1. rock-salt YN (space group Fm-3m), +1.5% uniaxial strain along [001]: MACE-MPA-0 (machine-learned potential) strain energy per atom 2.675 meV atom⁻¹, longitudinal stress in uniaxial tension (+) or compression (−) 3.774 GPa
2. rock-salt gallium nitride (space group Fm-3m), +1.5% biaxial strain in the (110) plane: r2SCAN+rVV10 strain energy per atom 7.397 meV atom⁻¹, direction-averaged in-plane stress σ_ip (positive for tension) 8.281 GPa
3. TlBa2PCl2 (space group P-6m2), -2.25% uniaxial strain along [1-100], other dimensions held: MACE-MPA-0 (machine-learned potential) strain energy per atom 2.312 meV atom⁻¹, longitudinal stress in uniaxial tension (+) or compression (−) -0.918 GPa
4. magnesium tetraboride (MgB4) (space group Pnma), +3.6% biaxial strain in the (001) plane, other dimensions held: PET-OMat-S (machine-learned potential) strain energy per atom 24.73 meV atom⁻¹, direction-averaged in-plane stress σ_ip (positive for tension) 11.62 GPa
5. intermetallic RuCuAl4 (space group P4/mmm), +1.5% biaxial strain in the (001) plane: DFT (LDA) (remark: doubtful) strain energy per atom 3.242 meV atom⁻¹
6. Rb2PdH6 (rubidium palladium hydride) (space group Fm-3m), +1% biaxial strain in the (001) plane: DFT-PBEsol strain energy per atom 0.268 meV atom⁻¹, direction-averaged in-plane stress σ_ip (positive for tension) 0.260 GPa
7. intermetallic Nb7Cu (space group I4/mmm), +5.4% shear strain between [001] and [100]: GFN1-xTB (tight binding) strain energy per atom 7.904 meV atom⁻¹, shear stress τ 2.644 GPa
8. Hf5N4 (space group I4/m), -1.2% biaxial strain in the (110) plane: CHGNet 0.3.0 (machine-learned potential) strain energy per atom 3.856 meV atom⁻¹, direction-averaged in-plane stress σ_ip (positive for tension) -3.846 GPa
9. ZrPt2Se6 (space group C2/m), +2.4% biaxial strain in the (001) plane, other dimensions held: PET-MAD-S 1.6+D3(BJ) (machine-learned potential) strain energy per atom 7.859 meV atom⁻¹, direction-averaged in-plane stress σ_ip (positive for tension) 2.207 GPa
10. C4H5NO4Se (space group P-1), +0.8% uniaxial strain along [010]: r2SCAN+D3(BJ) (remark: doubtful: a label or description may not fit the structure that was computed) strain energy per atom 0.011 meV atom⁻¹, longitudinal stress in uniaxial tension (+) or compression (−) 0.033 GPa
11. C40 CrSi2 (space group P6222), -2% uniaxial strain along [11-20]: SCAN+rVV10 strain energy per atom 6.145 meV atom⁻¹, longitudinal stress in uniaxial tension (+) or compression (−) -8.612 GPa
12. hcp aluminum, +1.8% shear strain between [0001] and [11-20]: BEEF-vdW (remark: doubtful: the k-mesh, or the interpolation on it, may be too coarse) strain energy per atom 0.286 meV atom⁻¹, shear stress τ 0.260 GPa